DFT results

Crystal & Case & Theory & Remark & E_bind (> 0 if bound) relative to interstitial H 5.2 Å into amorphous Al2O3, E_F at VBM (a-InGaZnO4) [eV] & Binding energy (positive if bound) relative to interstitial H 5.2 Å into the amorphous Al2O3, Fermi level at mid-gap of amorphous InGaZnO4 [eV] & Binding energy (positive if bound) relative to interstitial H 5.2 Å into the amorphous Al2O3, Fermi level at the CBM of amorphous InGaZnO4 [eV] \\
\hline
an O vacancy with added H near the interface of amorphous Al2O3 on amorphous InGaZnO4 & 0.4 Å into the amorphous Al2O3 from interface 2 & DFT-r2SCAN & one site in one model; the defect moves or rebonds away from this site; an unsure charge correction; a lower structure may be missing; the passivant doesn't stay bonded at the defect; its depth differs with its charge; not checked against measurements & 0.18 & 0.18 & 0.18 \\